uncoated θ-TaN(0001) whose outermost layer is Ta, ordered monolayer of the phosphonic acid C12H27O3P (R-PO(OH)2 → RPO3H* + ½ H2, R = dodecyl), molecules packed at 4.48 per nm², 1 to a cell by rev-vdW-DF2 (remark: this kind of calculation missed its lab check; such tilts were far too large) → tail-group tilt (from surface normal) 39 degrees
(100) LiF surface, ligand transfer F* + GaCl3 → Cl* + GaFCl2, which hands Cl to a top Li atom (originally bonded to 5 F), simulation cell with a 1.18 nm² cross-section parallel to the surface by HSE06-D3(BJ)//r2SCAN+rVV10 (remark: not checked against measurements; the product has a lower form) → E_rxn, isolated reactants to isolated products 2.21 eV
anatase TiO2 with 1 Sc for Ti and 1 Sb for Ti in 16 formula units, lowest arrangement found, stress-free, space group Pm, the ideal anatase cell's axes a ≤ b, single domain at 0 K and fixed strain by PBEsol (remark: the same calculation in r2SCAN+rVV10 missed its lab check; the cell is polar, so this may be a frozen ferroelectric's response) → orientationally averaged static dielectric constant 56.9, a-axis static dielectric constant 84.7, static permittivity ε_b 60.2, static relative permittivity along the c axis 25.7
amorphous In-Ga-Zn-O (In:Ga:Zn = 1:2:1), Ga atom (with a share of the trapped electrons; neighbours O at 1.88, 1.90 and 1.93 Å; nearest metal In at 2.70 Å; 1.42 Å from the defect) at an O vacancy (charge 0; the missing O was bonded to 1 In and 3 Ga; nearest metals Ga at 1.4 Å, In at 2.0 Å, Ga at 2.3 Å, Ga at 2.6 Å and Ga at 3.5 Å) by LAK on r2SCAN geometries (remark: such values missed their lab check; a learned potential made the glass) → ⁷¹Ga quadrupolar coupling constant C_Q 15.9 MHz, quadrupolar asymmetry parameter η_Q 0.41
cubic yttrium(III) oxide (space group Ia-3), hafnium-oxygen pair (Hf_Y–O_i), C1 geometry, q = -1 by PBEsol at r2SCAN's lattice → O–Hf bond length at the defect 2.061 Å
α-quartz silicon dioxide, sulfur-zirconium pair (S_O–Zr_Si), charge +1, spin 1/2, about C1 symmetry, nucleus: O with 2 Si at 1.60 to 1.62 Å, 3.05 Å from the atom with the most spin, the lower in isotropic coupling's size of 2 such by HSE06 → ¹⁷O A_iso -2.27 MHz, axial component of the ¹⁷O hyperfine tensor, (A∥ − A_iso)/2 -2.17 MHz, oxygen-17 quadrupole coupling constant (QCC) -5.06 MHz, electric field gradient asymmetry parameter 0.18, atomic spin population (Voronoi partitioning) 0.012 electrons, atomic p spin population ρ_p (PAW sphere) 0.009 electrons
Ge(111) terminated with one H per outermost Ge atom, etch step (*Ge)3GeBr + H2O(g) → (*Ge)2GeBr(OH) + *GeH (H2O breaking the Ge-Ge back bond), simulation cell with a 1.25 nm² cross-section parallel to the surface by ωB97M-V//r2SCAN+rVV10 (remark: r2SCAN+rVV10 missed its lab check on barriers) → energy barrier from the adsorbed state 2.46 eV, TS energy relative to separated reactants 2.26 eV, E_a,rev 1.36 eV
reaction Ru(acac)(CO)2* → Ru(acac)(CO)* + CO* on Al/Ru-terminated RuAl(110), acac: acetylacetonate by harmonic transition-state theory on r2SCAN+rVV10//rev-vdW-DF2 (remark: the same calculation in rev-vdW-DF2 missed its lab check on barriers; the energy of spin polarization is rev-vdW-DF2's; the slab's lower magnetic state isn't used) → lg(k_fwd/s⁻¹) at 200 °C 9.7, lg(k_fwd/s⁻¹) at 300 °C 10.1, lg(k_fwd/s⁻¹) at 400 °C 10.4, log10 of the reverse reaction rate per site in s⁻¹ at unit coverages and 300 °C 6.2
rearranged F-containing amorphous Al2O3 after replacement of 5.4 O/nm² with 2 F each, simulation cell with a 1.11 nm² cross-section parallel to the surface by r2SCAN+rVV10 (remark: a rebuilt layer, which a real surface needn't reach; from a provisional projection; one patch of a glass that a learned potential made) → mean ICOHP of the intact back bonds to F, O before the modification (lifted surface Al bonded to 1 F of the added atoms) -5.14 eV, mean ICOHP of the intact back bonds to F, O after the modification (lifted surface Al bonded to 1 F of the added atoms) -4.97 eV
the reaction CH2CO* → CH2C* + O* on Ni/Si-terminated NiSi(010) (axes b < a < c) by harmonic transition-state theory on r2SCAN+rVV10//rev-vdW-DF2 (remark: the same calculation in rev-vdW-DF2 missed its lab check on barriers) → lg(k_fwd/s⁻¹) at 200 °C -3.7, lg(k_fwd/s⁻¹) at 300 °C -0.7, lg(k_fwd/s⁻¹) at 400 °C 1.3, log10 of the reverse reaction rate per site in s⁻¹ at unit coverages and 300 °C -8.8, log10 of the reactive uptake coefficient per gas-surface collision at T = 300 °C 0.0
indium gallium zinc oxide (space group P2/m), gallium-vacancy pair (Ga_Zn–V_In), cation-ordered model, 6-fold O-coordinated In site, mean neighbour distance 2.19 Å, spin moment 1 μB at charge -1 and 0 μB at charge -2 by HSE06 (remark: from an extrapolated curve; such barriers missed their lab check, and real ones can be far lower) → non-radiative electron-capture barrier by Marcus theory, starting from charge state -1 0.08 eV, classical hole capture barrier at charge -2 from the configuration coordinate diagram 0.02 eV, Marcus-theory energy barrier to hole capture, initial charge -2 0.00 eV
elemental silver (space group Fm-3m), [100] tensile deformation with full transverse and shear relaxation by r2SCAN → true axial stress σ_t under 1% tensile strain 0.43 GPa, true axial stress σ_t under 2.5% tensile strain 1.18 GPa, true axial stress σ_t under 5% tensile strain 2.60 GPa, true axial stress σ_t under 7.5% tensile strain 4.14 GPa, true axial stress σ_t under 10% tensile strain 5.66 GPa
reaction Ti(CH3)Cl3(g) + SiHCl3(g) → Ti(SiCl3)Cl3(g) + CH4(g) by ωB97X-D3(BJ) → entropy of activation at 298 K and 1 bar (singlet pathway, from separated reactants) -176.2 J/(mol K), zero-point energy correction to the activation enthalpy from separated reactants (singlet pathway) 1.9 kJ/mol
bare (001) surface of C54-TiSi2, surface Si atom (bonded to 2 Si and 4 Ti, and to Si of the adsorbate; 0.1 Å above the adsorbate-free surface's top heavy atom; one of 2 alike) beside reacted SiH3Cl (split into SiH3 (on Si and Ti) and Cl (on Ti)), adsorbed at a surface density of 0.64 × 10¹⁴ per cm² by r2SCAN ΔSCF on r2SCAN+rVV10 geometries (remark: its lab check passed, but had no case like this; the thin slab distorts; the surface is metastable, as it has a lower form; other products may be lower) → Si 2p3/2 binding energy (referenced to the Fermi level, calibrated to one measured line) 99.16 eV, Si 2p3/2 core-level shift with respect to the substrate line 0.18 eV, Si 2p3/2 XPS shift due to initial-state effects, measured from the substrate's own peak 0.24 eV, screening component of the substrate-referenced silicon 2p3/2 binding-energy shift -0.06 eV
4H-carborundum, scandium-fluorine pair (Sc_Si–F_i), 4H polytype, charge -1, spin 1/2, on the quasi-cubic site of Si, about C1 symmetry, nucleus: Si with 4 C at 1.81 to 1.88 Å, 1.81 Å from the atom with the most spin by DD-PBE0 on HSE06 geometries (remark: this charge is never the stable one; the isotropic part lacks core polarization) → ²⁹Si Fermi contact term 26.6 MHz, ²⁹Si anisotropic hyperfine parameter b (with A∥ = a + 2b) -1.87 MHz
amorphous In-Ga-Zn-O (In:Ga:Zn = 1:4:1), Ga atom (bonded to 4 O at 1.82 to 1.88 Å) (the higher in coupling of 2 such), pristine structure from quench run 8 by HSE06 on r2SCAN geometries (remark: such values missed their lab check; a learned potential made the glass) → ⁷¹Ga quadrupolar coupling constant C_Q 13.1 MHz
amorphous ternary oxide containing indium and gallium in a mole ratio of 1 to 2, O atom (bonded to 2 In and 2 Ga; to 2 In and 1 Ga without the defect; 2.48 Å from the defect) at an O vacancy holding one H (charge -1; as H on metal; the missing O was bonded to 3 Ga; nearest metals Ga at 1.9 Å, Ga at 2.1 Å, Ga at 2.4 Å, Ga at 2.7 Å and Ga at 3.4 Å) by LAK on r2SCAN geometries (remark: such values missed their lab check; a learned potential made the glass; it may ionize in a larger cell; metals trap two of the electrons, and in HSE06 such forms are almost never as stable as charge +1) → ¹⁷O quadrupolar coupling constant C_Q -3.85 MHz
1L WSe2 covered by amorphous HfO2, Hf atom (bonded to 7 O at 1.78 to 2.57 Å; 1.8 Å from the defect's centre; 2.4 Å into the amorphous HfO2 from the interface) at an O dangling bond (backed by one Hf) (charge -1; 1.0 Å into the amorphous HfO2 from the interface) in a stack by HSE06 ΔSCF on HSE06+D3(BJ) geometries (remark: atoms' shifts narrowly missed their lab check; one small model of the interface; the frozen core made Hf's shifts 21% too large in test molecules) → E_B − ⟨E_B⟩ for Hf 4f (average taken inside the amorphous HfO2 without the defect) -1.55 eV
zinc-blende ZnS (space group F-43m), interstitial C by r2SCAN with HSE06 band edges (remark: a lower state may be missing; a charge may not be stable; the host's gap may be too narrow) → trap level E_t − E_v (+1/+2) 0.54 eV, trap depth E_c − E_t (+1/+2) 2.84 eV
the reaction (CH3)3CNH* → CH3C(CH3)NH* + CH3* on Hf/N-terminated HfN(100) by harmonic transition-state theory on RPBE//rev-vdW-DF2 → lg(k_fwd/s⁻¹) at 200 °C -1.8, lg(k_fwd/s⁻¹) at 300 °C 0.8, lg(k_fwd/s⁻¹) at 400 °C 2.6, log10 of the reverse reaction rate per site in s⁻¹ at unit coverages and 300 °C -1.3
amorphous In-Ga-Zn-O (In:Ga:Zn = 3:2:1), O atom (neighbours Ga at 1.88 Å (which has 4 O), Ga at 1.90 Å (5 O), In at 2.41 Å (6 O), In at 2.43 Å (5 O); 2.47 Å from the defect) at interstitial H (charge -1; as H on metal; nearest metals In at 1.8 Å, Ga at 1.9 Å, Ga at 2.3 Å, In at 2.6 Å and Ga at 3.7 Å) by LAK ΔSCF on r2SCAN geometries (remark: not checked against measurements; a learned potential made the glass; usually not the lowest form at this charge; includes a lasting rearrangement of the glass; without the cell's charged background, about 0.2 eV higher per unit of positive charge) → O 1s core-level binding energy shift relative to the O average in the defect-free film 0.18 eV
gaseous PdF(hfac), name: fluoro(hexafluoroacetylacetonato)palladium by binary-encounter-Bethe (BEB) theory on G0W0 levels//ωB97X-D3(BJ) (remark: not checked against measurements) → total cross section for ionization by electron impact at 12 eV 0.259 Å², total cross section for ionization by electron impact at 15 eV 1.41 Å², total cross section for ionization by electron impact at 20 eV 4.85 Å², total cross section for ionization by electron impact at 30 eV 12.0 Å², total cross section for ionization by electron impact at 50 eV 19.8 Å², total cross section for ionization by electron impact at 70 eV 23.0 Å²
an extra Ni atom in amorphous InGaZnO4, charge +3, Fermi level at mid-gap, mean over cells' lowest sites by DD-PBE0 on r2SCAN geometries (remark: not checked against measurements; a learned potential made the glass) → insertion energy relative to an isolated Ni atom -5.61 eV
B outdiffusion at Ru(10-15) (stepped surface), 1.0 boron atoms per square nanometer, reaching the best surface site from the best buried site no deeper than 2.15 Å by rev-vdW-DF2 + harmonic transition-state theory (remark: not checked against measurements; the highest saddle may be that of a move along the surface; the saddle leads to a state with a displaced host atom) → log10 k (k in s⁻¹) at 200 °C 4.4, log10 k (k in s⁻¹) at 300 °C 6.0, log10 k (k in s⁻¹) at 400 °C 7.0